With HSE06 with spin–orbit coupling, we obtain for p-type carriers in monoclinic Ag2GeF6 (No. 14) (remark: The holes are so heavy that they may hop rather than move in bands, which the calculation assumes) a Seebeck coefficient S at T = 600 K and doping concentration 1e+18 cm⁻³ of 873 μV K⁻¹, a Seebeck coefficient S at T = 600 K and doping concentration 1e+19 cm⁻³ of 675 μV K⁻¹, a Seebeck coefficient S at T = 600 K and doping concentration 1e+20 cm⁻³ of 476 μV K⁻¹ and a Seebeck coefficient S at T = 600 K and doping concentration 1e+21 cm⁻³ of 276 μV K⁻¹.
Calculations on holes in Bi4Se5S (C2/m) with HSE06 with spin–orbit coupling yield a Seebeck coefficient S at T = 600 K and doping concentration 1e+18 cm⁻³ of -94 μV K⁻¹, a Seebeck coefficient S at T = 600 K and doping concentration 1e+19 cm⁻³ of -69 μV K⁻¹, a Seebeck coefficient S at T = 600 K and doping concentration 1e+20 cm⁻³ of 147 μV K⁻¹ and a Seebeck coefficient S at T = 600 K and doping concentration 1e+21 cm⁻³ of 112 μV K⁻¹.
With HSE06 with spin–orbit coupling, we obtain for conduction electrons in triclinic Y2GeO7C (No. 2) a Seebeck coefficient S at T = 600 K and doping concentration 1e+18 cm⁻³ of -524 μV K⁻¹, a Seebeck coefficient S at T = 600 K and doping concentration 1e+19 cm⁻³ of -328 μV K⁻¹, a Seebeck coefficient S at T = 600 K and doping concentration 1e+20 cm⁻³ of -151 μV K⁻¹ and a Seebeck coefficient S at T = 600 K and doping concentration 1e+21 cm⁻³ of -57 μV K⁻¹.
Calculations on electrons in Cs2LiAsO4 (Cmc21) with r2SCAN with spin–orbit coupling yield a Seebeck coefficient S at T = 600 K and doping concentration 1e+18 cm⁻³ of -479 μV K⁻¹, a Seebeck coefficient S at T = 600 K and doping concentration 1e+19 cm⁻³ of -284 μV K⁻¹ and a Seebeck coefficient S at T = 600 K and doping concentration 1e+20 cm⁻³ of -114 μV K⁻¹.
With HSE06 with spin–orbit coupling, we obtain for holes in CsAs3O8 (C2/c) a Seebeck coefficient S at T = 600 K and doping concentration 1e+18 cm⁻³ of 703 μV K⁻¹, a Seebeck coefficient S at T = 600 K and doping concentration 1e+19 cm⁻³ of 505 μV K⁻¹, a Seebeck coefficient S at T = 600 K and doping concentration 1e+20 cm⁻³ of 307 μV K⁻¹ and a Seebeck coefficient S at T = 600 K and doping concentration 1e+21 cm⁻³ of 113 μV K⁻¹.
With r2SCAN with spin–orbit coupling, we obtain for conduction electrons in hexagonal cesium molybdenum selenide (CsMo3Se3) (No. 176) (remark: The undoped crystal's own electrons and holes change the coefficient by 10 μV/K or more up to 10²⁰ per cm³ at 300 K, up to 10²⁰ at 600 K and up to 10²¹ at 900 K, and the second set's often at heavier doping and lower temperature too. Those values hang on the gap, and on giving electrons and holes the same relaxation time. r2SCAN usually makes a gap too narrow. HSE06 gives these bands a gap of 0.02 eV) a Seebeck coefficient S at T = 600 K and doping concentration 1e+18 cm⁻³ of -3 μV K⁻¹, a Seebeck coefficient S at T = 600 K and doping concentration 1e+19 cm⁻³ of -3 μV K⁻¹, a Seebeck coefficient S at T = 600 K and doping concentration 1e+20 cm⁻³ of -7 μV K⁻¹ and a Seebeck coefficient S at T = 600 K and doping concentration 1e+21 cm⁻³ of -13 μV K⁻¹.
With r2SCAN with spin–orbit coupling, we obtain for conduction electrons in tetragonal Al2SbAs (No. 115) a Seebeck coefficient S at T = 600 K and doping concentration 1e+18 cm⁻³ of -401 μV K⁻¹, a Seebeck coefficient S at T = 600 K and doping concentration 1e+19 cm⁻³ of -218 μV K⁻¹ and a Seebeck coefficient S at T = 600 K and doping concentration 1e+20 cm⁻³ of -108 μV K⁻¹.
Calculations on p-type carriers in cubic barium samarium niobium oxide (Ba2SmNbO6) (No. 225) with r2SCAN with spin–orbit coupling yield a Seebeck coefficient S at T = 600 K and doping concentration 1e+18 cm⁻³ of 839 μV K⁻¹, a Seebeck coefficient S at T = 600 K and doping concentration 1e+19 cm⁻³ of 641 μV K⁻¹, a Seebeck coefficient S at T = 600 K and doping concentration 1e+20 cm⁻³ of 443 μV K⁻¹ and a Seebeck coefficient S at T = 600 K and doping concentration 1e+21 cm⁻³ of 248 μV K⁻¹.